According to PBEsol, monoclinic HfW₃O₈ (space group C2/m) has a mass per unit volume of 10.41 g/cc, an average distance from each atom to its closest neighbor of 1.985 angstrom, an a of 9.895 angstrom, a unit cell dimension b of 5.589 angstrom, a cell parameter along the c axis of 4.949 angstrom and a conventional unit-cell parameter β of 90.55 °. At the optB88-vdW level, tetragonal GeBiGaSe₄ (space group I4̄m2) shows a mean atomic volume of 27.0 Å³/atom.